Compound & System & Method & Remark & Core-level O 1s binding energy (from the vacuum level of the adsorbate-free surface, calibrated to one measured line) [eV] & Core-level O 1s binding-energy shift (relative to the substrate's own line) [eV] & Initial-state part of the O 1s shift (relative to the substrate's own line) [eV] & Final-state (screening) part of the O 1s shift (relative to the substrate's own line) [eV] \\
\hline
SiO$_2$(0001) (α-quartz, 9.7 geminal silanols/nm²) & surface O atom (bonded to Si, and to Zr of the adsorbate; accepting an H bond from O; 0.3 Å above the adsorbate-free surface's top heavy atom) beside reacted Zr(NEtMe)4 (turned into C12H33N4Zr (with H from the slab, on O)), at a coverage of 0.70/nm² & r2SCAN ΔSCF on r2SCAN+rVV10 geometries & its lab check passed, but had no case like this; other products may be lower & 536.07 & -1.94 & -1.21 & -0.73 \\